Compound & Method & Remark & log10 k at 100 °C (high-pressure limit, k in cm³ molecule⁻¹ s⁻¹) & log10 k at 200 °C (high-pressure limit, k in cm³ molecule⁻¹ s⁻¹) & log10 k at 300 °C (high-pressure limit, k in cm³ molecule⁻¹ s⁻¹) & log10 k at 400 °C (high-pressure limit, k in cm³ molecule⁻¹ s⁻¹) \\
\hline
gas-phase conversion of ReCl$_5$ to Re(NH$_2$NH)Cl$_4$ via protonolysis by N$_2$H$_4$ with release of HCl & transition-state theory with Eckart tunneling on PBE0-D3(BJ)//ωB97X-D3(BJ) & the same calculation in ωB97M-V missed its lab check on rates; overstated, as the saddle lies below the reactants; strong spin-orbit coupling is left out & -9.4 & -9.6 & -10.2 & -10.7 \\